Computed values

1. BaAu4Si (space group Cmcm): r²SCAN Ba-site Vzz -0.55 ×10²¹ V/m², electric field gradient asymmetry η at the barium nucleus 0.31, magnitude of the Ba quadrupole coupling constant 3.13 MHz, highest pure quadrupole resonance frequency of barium 1.59 MHz, electric field gradient asymmetry η at the silicon nucleus 0.32
2. LaPdAu2 (space group Cmcm): r²SCAN Au-site Vzz -5.49 ×10²¹ V/m², electric field gradient asymmetry η at the gold nucleus 0.95, magnitude of the Au quadrupole coupling constant 72.6 MHz, highest pure quadrupole resonance frequency of gold 41.5 MHz
3. La6IrAg2 (space group P21/c): r²SCAN Ir-site Vzz -9.65 ×10²¹ V/m², electric field gradient asymmetry η at the iridium nucleus 0.76, magnitude of the Ir quadrupole coupling constant 190 MHz, highest pure quadrupole resonance frequency of iridium 104 MHz
4. La2Ni4PtSb3 (space group P-4m2): r²SCAN Pt-site Vzz 10.0 ×10²¹ V/m², electric field gradient asymmetry η at the platinum nucleus 0.00